Calculated properties

According to r2SCAN+D3(BJ)+SOC, the (010) face of Hf2N (dihafnium nitride) (Pnnm) (13.6 Å film) has a workfunction of 3.74 eV.

At the LDA level, neutral antisite Ti on the Hf sublattice (Ti_Hf) in Hf3 N8 Ti1 Zr3 (R-3m) (30-atom cell) shows an electronic DOS in a window of about ±0.4 eV centered on the Fermi energy of 0.259 states/eV per atom.

At the r²SCAN level, B substituting for C in Y2MnAuC (P4/mmm) (1 in 6) shows a substitution energy of 1.35 eV.

According to MACE-MPA-0 (machine-learned potential), Sn substituting for Al in YGaAl2 (P4/mmm) (1 in 16) has a substitution energy of 0.07 eV.

At the MS-B86bl level, a neutral Hf-on-Ga antisite in HfVGaN (P-3m1) (32-atom cell, from the pure elements) (remark: doubtful: it includes the strain energy of another functional's geometry) shows a ΔE_f of 1.23 eV.

At the HSE03 level, ordered Mg0.2Cd0.4Zn0.4Se (R3m) shows an electron band mass of 0.13 m0.

According to GGA-PBEsol, a (110)-oriented ordered W0.5Mo0.5Si surface (P4mm) (13.4 Å film) has an electronic DOS in a window of about ±0.2 eV centered on the Fermi energy of 0.450 states/eV per atom.

According to PET-OMAD-S (machine-learned potential), Bi2 Ga1 Zr6 (P-62m) has a bulk modulus of 100 GPa.

According to r2SCAN+D3(BJ)-ATM, a neutral Na monovacancy (V_Na) (site 1 of 2) in Cl6 Li1 Na2 Rh1 (R3) (30-atom cell) has a net μ_spin per cell of 1 μB and a max. atomic spin moment m_s of 0.360 μB.

According to LDA, Hg incorporated on the Ga sublattice (Hg_Ga) in Cd1 Ga1 N1 O1 (Pca21) (1 in 8) has a calculated electronic gap between occupied and empty levels of 0.000 eV.

Experiment gives AlN (P63mc) an ionisation energy of 9.5 eV (air-exposed epitaxial film, unchanged after sputter and anneal, synchrotron ARUPS). At the HSE12s level, the (110) face of AlN (aluminum nitride) (P42/mnm) (9.4 Å film) shows an ionisation energy of 6.46 eV.

At the mBEEF level, Al substituting for Si in Ba3Ga3Si2NbO14 (P321) (1 in 4) shows a net μ_spin per cell of 1 μB and a max. atomic spin moment m_s of 0.335 μB.

At the PET-OMAD-S (machine-learned potential) level, a neutral Au vacancy (site 1 of 5) in BaCaAu10 (Pmmm) (24-atom cell, from the pure elements) shows a ΔE_f of 0.69 eV.

At the GGA-PBEsol level, In2SiS (P-4m2) shows a Hill shear modulus of 23.91 GPa, a VRH Young's modulus of 62.37 GPa, an elastic stiffness c11 of 95.63 GPa, an elastic stiffness c12 of 31.71 GPa, an elastic stiffness c13 of 42.63 GPa and an elastic stiffness c33 of 60.02 GPa.

At the PET-OMAD-S (machine-learned potential) level, Al1 Ga2 Ir2 La2 (Cm) shows a bulk modulus of 102 GPa.

At the LDA level, the (10-10) surface of Ru2Ir2CuAl3 (R-3m) (3.6 Å film) shows a workfunction of 4.45 eV.